With LDA+U, we obtain for tetragonal magnesium metastannate (MgSnO3) in P4mm, tetragonal a calculated smallest direct gap of 1.301 eV.
Calculations on monoclinic C6HI2N3O6 in C2, monoclinic (at 1.5 GPa) with GW (G0W0 from r2SCAN) yield a calculated smallest direct gap of 4.116 eV.
Calculations on monoclinic ordered In0.6Ga0.4P0.4Sb0.6 in C2, monoclinic with GW (G0W0 from HSE06) yield a calculated smallest direct gap of 0.984 eV.
With GW (G0W0 from r2SCAN), we obtain for monoclinic Hg2Be3Se3Te2 in Cm, monoclinic (-2% uniaxial strain along [010]) a calculated smallest direct gap of 1.370 eV.
Calculations on monoclinic Li2HgSnS2Te2 in C2, monoclinic with LC-ωPBE yield a calculated smallest direct gap of 6.369 eV.
Calculations on In4GaP3As2 in Cm with evGW0@r2SCAN yield a calculated smallest direct gap of 1.210 eV.
With HSE06+D3, we obtain for ZrAs2O6F2 in P-3m1 (+2.4% uniaxial strain along [0001]) a calculated smallest direct gap of 5.898 eV, an energy relative to the unstrained cell of -0.113 meV/atom and a uniaxial stress, positive in tension of 0.302 GPa.
With GW (G0W0 from r2SCAN), we obtain for Cs2Hg2S3 in C2/m a calculated smallest direct gap of 1.700 eV.